Simulation summary

tetragonal TiVFeRu (P4mm) by r²SCAN -> absorption cross section per particle volume (C_abs/V) for a small sphere immersed in water, 400 to 700 nm 7.9 μm²/μm³, absorption cross section per particle volume (C_abs/V) for a small sphere immersed in water, 700 to 1350 nm 3.8 μm²/μm³
tetragonal U2OsC2 (I4/mmm) by r²SCAN -> absorption cross section per particle volume (C_abs/V) for a small sphere immersed in water, 400 to 700 nm 12 μm²/μm³, absorption cross section per particle volume (C_abs/V) for a small sphere immersed in water, 700 to 1350 nm 4.0 μm²/μm³
orthorhombic Y2CuGe3 (Fmmm) by r²SCAN -> absorption cross section per particle volume (C_abs/V) for a small sphere immersed in water, 400 to 700 nm 14 μm²/μm³, absorption cross section per particle volume (C_abs/V) for a small sphere immersed in water, 700 to 1350 nm 3.9 μm²/μm³
tetragonal LaAuZn2In (I-4m2) by r²SCAN -> absorption cross section per particle volume (C_abs/V) for a small sphere immersed in water, 400 to 700 nm 22 μm²/μm³, absorption cross section per particle volume (C_abs/V) for a small sphere immersed in water, 700 to 1350 nm 6.8 μm²/μm³
Co2Zn (I4/mmm) by r²SCAN -> absorption cross section per particle volume (C_abs/V) for a small sphere immersed in water, 400 to 700 nm 21 μm²/μm³, absorption cross section per particle volume (C_abs/V) for a small sphere immersed in water, 700 to 1350 nm 5.1 μm²/μm³
tetragonal HfNi9Ge2 (P4/mmm) by r²SCAN -> absorption cross section per particle volume (C_abs/V) for a small sphere immersed in water, 400 to 700 nm 15 μm²/μm³, absorption cross section per particle volume (C_abs/V) for a small sphere immersed in water, 700 to 1350 nm 2.7 μm²/μm³
tetragonal Sc4RuCu3 (P4/mmm) by r²SCAN -> absorption cross section per particle volume (C_abs/V) for a small sphere immersed in water, 400 to 700 nm 22 μm²/μm³, absorption cross section per particle volume (C_abs/V) for a small sphere immersed in water, 700 to 1350 nm 8.6 μm²/μm³
hexagonal Zr9Ta4Pt (P6_3/mmc) by r²SCAN -> absorption cross section per particle volume (C_abs/V) for a small sphere immersed in water, 400 to 700 nm 14 μm²/μm³, absorption cross section per particle volume (C_abs/V) for a small sphere immersed in water, 700 to 1350 nm 4.0 μm²/μm³